rev-vdW-DF2 gives SiN adsorbed on the Al-terminated Al3Ta(110) surface a net Bader charge of the adsorbate of -2.31 e, a change in work function due to adsorption of one adsorbate per 1.4 nm² of 0.25 eV and a maximum harmonic vibrational wavenumber of the adsorbate of 698 1/cm. r2SCAN+rVV10 gives atomic F adsorbed on 4H-SiC(0001), with one OH on each top Si atom (surface concentration 1.02E14 cm-2) (remark: a self-trapped state could be lower; the gap nearly closes, so it's sensitive to the cell and method; an idealized termination) a net Bader charge of the adsorbate of -0.78 e, an adsorbate-induced shift of the vacuum level of 1.31 eV and an absolute value of the Hirshfeld magnetic moment on the adsorbate of 0.00 Bohr magnetons. r2SCAN+rVV10 gives the SiH4/α-Al2O3(1-102) adsorption system, bare surface (adsorbed as the whole molecule, 0.82 per square nanometre) a net Bader charge of the adsorbate of 0.03 e and an adsorbate-induced shift of the vacuum level of 0.19 eV. rev-vdW-DF2 predicts that Al(C2H5)3Br/Al3Sc(111) with mixed Al/Sc termination has a net Bader charge of the adsorbate of -0.86 e, a change in work function due to adsorption of one adsorbate per 1.16 nm² of 0.04 eV and a maximum harmonic vibrational wavenumber of the adsorbate of 2981 1/cm. rev-vdW-DF2 gives Pt(CH3)2(CO) adspecies on the Si-terminated (011) surface of PtSi (cell axes b < a < c) (remark: some starts fell apart, so it may be short-lived) a net Bader charge of the adsorbate of -0.32 e, a change in work function due to adsorption of one adsorbate per 1.58 nm² of -0.26 eV and a maximum harmonic vibrational wavenumber of the adsorbate of 3073 1/cm. rev-vdW-DF2 gives cyclo-CH(SiCl2)CHCHCHCH_ads at the Co/Si-terminated CoSi(100) surface a net Bader charge of the adsorbate of -0.63 e, a change in work function due to adsorption of one adsorbate per 1.17 nm² of 0.12 eV and a maximum harmonic vibrational wavenumber of the adsorbate of 3107 1/cm. rev-vdW-DF2 gives MoCl2 adsorbed on the Mo(110) surface a net Bader charge of the adsorbate of -0.68 e, a change in work function due to adsorption of one adsorbate per 1.12 nm² of -0.07 eV and a maximum harmonic vibrational wavenumber of the adsorbate of 325 1/cm. r2SCAN+rVV10 predicts that SiH3 adsorbed on bare Si(100), with buckled dimers (p(2×2)) (coverage 0.85 per nm², intact) (remark: at best metastable, as a reacted form is lower in r2SCAN+rVV10; some Bader basins are ill defined) has a net Bader charge of the adsorbate of 0.10 e. r2SCAN+rVV10 gives HfBr4 on dehydrated amorphous SiO2 with strained, exposed Si and 1.4 free OH/nm² (adsorbed as the whole molecule, 0.69 per square nanometre) (remark: one small patch, and a learned potential made the glass; the surface is metastable, as it has a lower form; at best metastable, as a reacted form is lower in r2SCAN+rVV10) a net Bader charge of the adsorbate of 0.02 e and an adsorbate-induced shift of the vacuum level of 0.23 eV. rev-vdW-DF2 predicts that H2 adsorbed on Ru(10-15) precovered with 11.8 O per nm² (1.35 nm² cell) (remark: the search may have missed a lower arrangement of the layer) has a net Bader charge of the adsorbate of 0.02 e, an adsorbate-induced work function change of -0.28 eV and a maximum harmonic vibrational wavenumber of the adsorbate of 2772 1/cm. rev-vdW-DF2 gives W(cyclo[CCHCHCHCH]) adsorbed on W(110) a net Bader charge of the adsorbate of -1.09 e, a change in work function due to adsorption of one adsorbate per 1.14 nm² of -0.75 eV and a maximum harmonic vibrational wavenumber of the adsorbate of 3063 1/cm. r2SCAN+rVV10 predicts that ZrCl4 on an otherwise clean Ta(110) surface (adsorbed as the whole molecule, 0.81 per square nanometre) (remark: partly dissociated, with a bond stretched by over 18%) has a net Bader charge of the adsorbate of -1.78 e and a work function shift upon adsorption of -0.84 eV. r2SCAN+rVV10 predicts that AlMe2Cl adsorbed on fluorinated wurtzite ZnO(10-10), with 11.9 F per nm² (coverage 0.75 per nm², intact) (remark: the surface is metastable, as it has a lower form; at best metastable, as a reacted form is lower in r2SCAN+rVV10; a bond of the surface opens) has a net Bader charge of the adsorbate of 0.22 e and an adsorbate-induced shift of the vacuum level of -0.31 eV. rev-vdW-DF2 gives CH adsorbed on Ir(111) with an F precoverage of 9.7 nm⁻² (supercell area of 1.03 nm²) a net Bader charge of the adsorbate of -0.21 e, an adsorbate-induced work function change of -0.22 eV and a maximum harmonic vibrational wavenumber of the adsorbate of 2993 1/cm. r2SCAN+rVV10 gives C2H4(ads) on bare monoclinic-phase ZrO2(-111) (adsorbed as the whole molecule, 0.75 per square nanometre) a net Bader charge of the adsorbate of 0.03 e and an adsorbate-induced shift of the vacuum level of -0.23 eV. r2SCAN+rVV10 gives W(CO)6 on a TiN(111) slab whose next N layer is fully exchanged for O (adsorbed as the whole molecule, 1.08 per square nanometre) (remark: an idealized termination) a net Bader charge of the adsorbate of 0.00 e and a work function shift upon adsorption of -0.04 eV. r2SCAN+rVV10 predicts that atomic H adsorbed on Pt(111), with a quarter layer of O in fcc hollows (2×2) (surface concentration 0.94E14 cm-2) (remark: the program warned about an electronic state) has a net Bader charge of the adsorbate of 0.03 e, a work function shift upon adsorption of -0.03 eV and an absolute value of the Hirshfeld magnetic moment on the adsorbate of 0.00 Bohr magnetons. r2SCAN+rVV10 predicts that NO adsorbed on a free monolayer of h-BN (coverage 0.74 per nm², intact) has a net Bader charge of the adsorbate of -0.03 e, an adsorbate-induced shift of the vacuum level of 0.03 eV and an absolute value of the Hirshfeld magnetic moment on the adsorbate of 0.98 Bohr magnetons. rev-vdW-DF2 predicts that Hf(cyclo[CCHCHCHCH])Cl3 adsorbed on Si-terminated HfSi(210) (axes b < c < a) has a net Bader charge of the adsorbate of -1.61 e, a change in work function due to adsorption of one adsorbate per 1.07 nm² of -0.18 eV and a maximum harmonic vibrational wavenumber of the adsorbate of 3143 1/cm. rev-vdW-DF2 predicts that an adsorbed H atom on Si-terminated tetragonal MoSi2(112) in the presence of preadsorbed Mo (19.4 atoms nm⁻²) (supercell area of 1.24 nm²) (remark: an adsorbed state may be short-lived) has a net Bader charge of the adsorbate of -0.48 e, an adsorbate-induced work function change of 0.00 eV and a maximum harmonic vibrational wavenumber of the adsorbate of 1066 1/cm. rev-vdW-DF2 gives CH2 adsorbed on Si/Ti-terminated C54-TiSi2(131) (axes a < b < c) a net Bader charge of the adsorbate of -1.19 e, a change in work function due to adsorption of one adsorbate per 1.11 nm² of -0.18 eV and a maximum harmonic vibrational wavenumber of the adsorbate of 2968 1/cm. rev-vdW-DF2 gives Ta(HI)(NH)I/ε-TaN(10-11) (N-terminated surface) a net Bader charge of the adsorbate of -0.52 e, a change in work function due to adsorption of one adsorbate per 1.12 nm² of -0.38 eV and a maximum harmonic vibrational wavenumber of the adsorbate of 3313 1/cm. rev-vdW-DF2 gives SiH2Cl2 adsorbed on the Ni/Si-terminated (111) surface of NiSi at an acetylacetonate precoverage of 1.9 nm⁻² (1.54 nm² cell, acac: acetylacetonate) a net Bader charge of the adsorbate of -0.23 e, an adsorbate-induced work function change of 0.34 eV and a maximum harmonic vibrational wavenumber of the adsorbate of 1919 1/cm. rev-vdW-DF2 gives CF2 adsorbed on the Rh(111) surface a net Bader charge of the adsorbate of -0.32 e, a change in work function due to adsorption of one adsorbate per 1.01 nm² of 0.20 eV and a maximum harmonic vibrational wavenumber of the adsorbate of 991 1/cm. r2SCAN+rVV10 gives TiCl4 adsorbed on a bare GaSb(110) slab (adsorbed as the whole molecule, 0.63 per square nanometre) a net Bader charge of the adsorbate of -0.31 e and an adsorbate-induced shift of the vacuum level of 0.23 eV. rev-vdW-DF2 gives CH3C adsorbed on Si-terminated ZrSi2(021) (axes c < a < b) a net Bader charge of the adsorbate of -1.69 e, a change in work function due to adsorption of one adsorbate per 0.92 nm² of -0.39 eV and a maximum harmonic vibrational wavenumber of the adsorbate of 2990 1/cm. rev-vdW-DF2 predicts that SiF2I adsorbed on the Si-terminated NbSi2(10-12) surface (remark: some starts fell apart, so it may be short-lived) has a net Bader charge of the adsorbate of -0.44 e, a change in work function due to adsorption of one adsorbate per 1.53 nm² of 0.23 eV and a maximum harmonic vibrational wavenumber of the adsorbate of 820 1/cm. r2SCAN+rVV10 predicts that SiH4* on rutile TiO2(110) fluorinated with 5.2 on-top and 5.2 bridging F per nm² (adsorbed as the whole molecule, 0.87 per square nanometre) (remark: the surface is metastable, as it has a lower form; at best metastable, as a reacted form is lower in r2SCAN+rVV10) has a net Bader charge of the adsorbate of 0.02 e and an adsorbate-induced shift of the vacuum level of -0.03 eV. rev-vdW-DF2 predicts that CNC(CH3)(O)NC adsorbed on the Ni(111) surface has a net Bader charge of the adsorbate of -1.16 e, a change in work function due to adsorption of one adsorbate per 0.85 nm² of 0.02 eV and a maximum harmonic vibrational wavenumber of the adsorbate of 3061 1/cm. r2SCAN+rVV10 predicts that Ru(acac)3 adsorbed on β-Si3N4(0001) with 6.0 F and 6.0 NH per nm² (coverage 0.67 per nm², intact) has a net Bader charge of the adsorbate of 0.05 e, an adsorbate-induced shift of the vacuum level of -0.50 eV and an absolute value of the Hirshfeld magnetic moment on the adsorbate of 0.98 Bohr magnetons. r2SCAN+rVV10 predicts that HCHO on am-HfO2 with a surface OH concentration of 6.7×10¹⁴ cm⁻² (adsorbed as the whole molecule, 0.84 per square nanometre) (remark: one small patch, and a learned potential made the glass; at best metastable, as a reacted form is lower in r2SCAN+rVV10; a bond of the surface opens) has a net Bader charge of the adsorbate of -0.16 e and an adsorbate-induced shift of the vacuum level of -0.38 eV. r2SCAN+rVV10 gives HBr adsorbed on bare hexagonal La2O3(0001) (adsorbed as the whole molecule, 0.83 per square nanometre) (remark: at best metastable, as a reacted form is lower in r2SCAN+rVV10) a net Bader charge of the adsorbate of -0.01 e and an adsorbate-induced shift of the vacuum level of -0.22 eV.